Simulation summary

We ran r2SCAN+rVV10 on the etch step *Pt + *OH + HF(g) → *Pt-F + H2O(g) (HF turning OH into H2O; once the site has reacted with 1 HF) on Pt(111), with a quarter layer of O in fcc hollows (2×2) (1.07 nm² cell) (remark: its electronic state is in doubt) and found that its Pt-F separation at the saddle point (bond formed in the reaction) is 2.39 Å, its O-H separation at the saddle point (bond formed in the reaction) is 1.41 Å, its interatomic F-H distance in the activated complex (bond cleaved by the reaction) is 1.00 Å, its r‡(O-Pt), shorter of two cleaved bonds is 2.04 Å, its r‡(O-Pt), longer of two cleaved bonds is 2.52 Å and its lower bound on the magnitude of the transition-state imaginary frequency is 145 cm^-1.